Computed values

InCu7O4 (P2/m), +1.5% biaxial strain in the (100) plane; DFT-PBE; unit-cell parameter a: 4.314 angstrom; b lattice parameter: 6.029 angstrom; lattice constant c: 6.935 angstrom; mass density: 5.830 g/cm^3; average nearest-neighbor distance ⟨dNN⟩: 1.924 angstrom; distance from copper to the closest atom in its first coordination shell: 1.858 angstrom
Ni₃Al₄ (C2/m); DFT-PBE; unit-cell parameter a: 11.44 angstrom; b lattice parameter: 3.883 angstrom; lattice constant c: 4.787 angstrom; mass density: 4.651 g/cm^3; average nearest-neighbor distance ⟨dNN⟩: 2.416 angstrom; ∠(a, c) of the conventional cell: 107.5 degrees